We ran r2SCAN+rVV10 on wurtzite-type GaN with calcium substituted on 4.17% and hafnium on 4.17% of the cation sites (unstressed, one Ga₄₄Ca₂Hf₂N₄₈ SQS, +P to −P along the lowest unconstrained path located, 48 f.u. switched) and found that its volume per cation site at the transition state is 23.88 Å³, its c/a ratio in the transition-state geometry is 1.632 and its computed energy band gap (at the transition state) is 1.96 eV. We ran LDA on wurtzite-type ZnO with Mg substituting 50% of the cations in c-axis-oriented columns (monodomain state, Zn₂₄Mg₂₄O₄₈ cell at its equilibrium lattice parameters) (remark: the same calculation in r2SCAN+rVV10 missed its lab check) and found that its piezoelectric charge constant d33 is 16.8 pm/V, its piezoelectric charge constant d31 is -7.6 pm/V, its piezoelectric charge constant d15 is -10.8 pm/V and its d33,f of a substrate-clamped film along the c axis is 8.00 pm/V. When an O atom (bonded to 2 In, 1 Ga and 1 Zn at 1.92 to 2.29 Å) in amorphous mixed oxide of indium, gallium and zinc in the atomic proportions 1:1:4 (quenched, defect-free, sample ID 3) is calculated with r2SCAN with semicore states (remark: such values missed their lab check; a learned potential made the glass), the ¹⁷O QCC (C_Q) is -2.29 MHz. We ran r2SCAN+rVV10 on 4-atom Ag nucleus on Ag(111) (homoepitaxy) (energetically preferred flat adsorption geometry) and found that its shortest Ag-Ag bond length in the cluster is 2.80 Å, its shortest adsorbate–Ag(surface) distance is 2.76 Å, its q_B(cluster) is 0.00 e, its μ_spin(cluster), Hirshfeld is 0.0 μ_B and its binding energy of the cluster to the surface, relative to the free cluster in the same frozen geometry (positive if bound) is 5.73 eV.